zinc-blende GaSb [F-43m, #216], biaxially strained by +1.5% in the (110) plane, cell otherwise fixed
functional: PBEsol
ΔE vs. the undeformed cell: 4.786 meV per atom
mean in-plane stress σ∥ (positive = tensile): 1.691 GPa

CuZnV2O7 [C2]
functional: PBE+U
unit cell dimension a: 7.821 Å
unit-cell edge length b: 8.220 Å
unit-cell edge length c: 10.27 Å
conventional unit-cell parameter β: 110.2 °

La2RuVO6 [P4/mmm], at 7.5 GPa
functional: SevenNet-l3i5 (machine-learned potential)
average volume per atom: 12 Å³ per atom

cubic RuCu2 [Fm-3m, #225]
functional: PBEsol
net magnetic moment μ: 0.6 μ_B/atom

rhombohedral AuIn [R-3m, #166]
functional: rSCAN
remark: doubtful: it includes the strain energy of another functional's geometry
total energy with respect to the Cmmm structure: -45.86 meV per atom

MnZnPCl, 2D slab
functional: PBEsol
remark: not the ground state
maximum local spin moment: 4.249 μ_B

orthorhombic LiMnSnO4 [Pmc21, #26], ferromagnetic (001) planes stacked antiferromagnetically
functional: PBEsol
average volume per atom: 11 Å³ per atom

α-Mg
functional: MACE-MPA-0 (machine-learned potential)
wavenumber of the lowest-lying optical phonon at the Brillouin zone centre (negative if imaginary): 119.9 1/cm

tetragonal ZrTi3NbN5 [I4mm, #107]
functional: PBEsol
calculated VBM–CBM gap: 0.0 eV

w-BN
functional: non-SCC DFTB (tight binding)
harmonic mean of the directional hole effective masses: 0.801 m0

Ta2InSnS4 [P-6m2]
functional: PET-MAD-S 1.6 (machine-learned potential)
remark: without LO-TO splitting
highest Γ-point phonon frequency: 384 1/cm

monoclinic GaAl3N4 [Pm, #6]
functional: r²SCAN
me*: 0.29 m0